{"compound": "orthorhombic FeIrRu2", "space_group": "Pnma", "method": "r2SCAN meta-GGA", "mean Bader charge on iron atoms [e]": 0.52, "mean Bader charge on ruthenium atoms [e]": -0.03, "mean Bader charge on iridium atoms [e]": -0.45}
{"compound": "C10H6F2N4", "space_group": "P-1", "method": "r2SCAN+rVV10", "NN H–N separation [Å]": 1.02, "NN C–H separation [Å]": 1.09, "NN C–N separation [Å]": 1.16, "NN C–F separation [Å]": 1.34, "smallest carbon–carbon separation d_min [Å]": 1.36}
{"compound": "rhombohedral BRbS2", "space_group": "R-3c", "method": "r2SCAN + SOC", "spin splitting ΔEVB [meV]": 0.00, "valence-band linear Rashba/Dresselhaus spin-splitting coefficient [eV Å]": 0.00, "conduction-band spin splitting Δc [meV]": 0.00, "conduction-band spin-splitting coefficient α [eV Å]": 0.00}
{"compound": "Na4Zr2Si3O12", "space_group": "R-3c", "method": "HSE06 hybrid DFT", "calculated smallest valence-to-conduction band separation at the same k-point [eV]": 6.10, "calculated fundamental gap including spin–orbit effects [eV]": 6.10}